First-principles data

According to SevenNet-l3i5 (machine-learned potential), zinc-blende AlP in F-43m has a mean atomic volume of 20.8 Å^3/atom.

According to r2SCAN+D3(BJ), 2H-WSSe in P63mc (+2% biaxial strain in the (0001) plane) has an elastic strain energy of 12.47 meV/atom and a direction-averaged in-plane stress σ_ip (positive for tension) of 5.133 GPa.